Calculated properties

At the HSE06+SOC level, electrons in MgS (R3m) shows a Seebeck coefficient S at T = 300 K and doping concentration 1e+18 cm⁻³ of -325 uV/K and a Seebeck coefficient S at T = 300 K and doping concentration 1e+19 cm⁻³ of -145 uV/K. According to HSE06+SOC, p-type carriers in rhombohedral SrUO4 has a Seebeck coefficient S at T = 300 K and doping concentration 1e+18 cm⁻³ of 754 uV/K, a Seebeck coefficient S at T = 300 K and doping concentration 1e+19 cm⁻³ of 555 uV/K, a Seebeck coefficient S at T = 300 K and doping concentration 1e+20 cm⁻³ of 358 uV/K and a Seebeck coefficient S at T = 300 K and doping concentration 1e+21 cm⁻³ of 166 uV/K. According to HSE06+SOC, n-type conduction in GaGeSe (R-3m) has a Seebeck coefficient S at T = 300 K and doping concentration 1e+20 cm⁻³ of -56 uV/K. At the r2SCAN+SOC level, holes in Y2WO6 (P212121) (remark: The holes are so heavy that they may hop rather than move in bands, which the calculation assumes) shows a Seebeck coefficient S at T = 300 K and doping concentration 1e+18 cm⁻³ of 690 uV/K, a Seebeck coefficient S at T = 300 K and doping concentration 1e+19 cm⁻³ of 491 uV/K, a Seebeck coefficient S at T = 300 K and doping concentration 1e+20 cm⁻³ of 293 uV/K and a Seebeck coefficient S at T = 300 K and doping concentration 1e+21 cm⁻³ of 107 uV/K. According to r2SCAN+SOC, holes in Sr2ZnHfS5 (Cmc21) has a Seebeck coefficient S at T = 300 K and doping concentration 1e+21 cm⁻³ of 48 uV/K. According to HSE06+SOC, electrons in hexagonal BaTiO3 (P63/mmc) has a Seebeck coefficient S at T = 300 K and doping concentration 1e+20 cm⁻³ of -97 uV/K. At the HSE06+SOC level, p-type carriers in LuNbO4 (P2/c) shows a Seebeck coefficient S at T = 300 K and doping concentration 1e+18 cm⁻³ of 586 uV/K, a Seebeck coefficient S at T = 300 K and doping concentration 1e+19 cm⁻³ of 389 uV/K, a Seebeck coefficient S at T = 300 K and doping concentration 1e+20 cm⁻³ of 202 uV/K and a Seebeck coefficient S at T = 300 K and doping concentration 1e+21 cm⁻³ of 79 uV/K. According to r2SCAN+SOC, n-type conduction in Bi7Ta3O18 (P1) has a Seebeck coefficient S at T = 300 K and doping concentration 1e+21 cm⁻³ of -28 uV/K.